Calculations on ordered HgS0.5Se0.5 (space group P-4m2) with CAM-B3LYP yield a calculated direct gap E_g,dir of 2.374 eV.
With r2SCAN-L, we obtain for full-Heusler Ru2SiV (under 7.5 GPa pressure) (remark: not the ground state) a magnetic moment per atom of 0.25 μB per atom.